Simulation summary

Cs₂MoS₄ (cesium tetrathiomolybdate) (Pnma)
functional: r2SCAN+rVV10
formation energy: -1.19 eV/atom

TiLi₂N₂ (P3̄m1)
functional: HSE06
theoretical least direct gap: 2.60 eV